DFT results

HSE06 on r2SCAN geometries run on low-density a-InGaZnO₄ model with ρ = 5.24 g·cm⁻³, O atom (bonded to 1 In and 2 Ga; 2.89 Å from the defect) at an O vacancy (charge +2; the missing O was bonded to 1 In, 1 Ga and 1 Zn; nearest metals In at 2.2 Å, Zn at 2.7 Å, Ga at 2.8 Å, Zn at 3.0 Å and Zn at 3.2 Å) (remark: such values missed their lab check; a learned potential made the glass) finished: ¹⁷O QCC (C_Q) = 5.36 MHz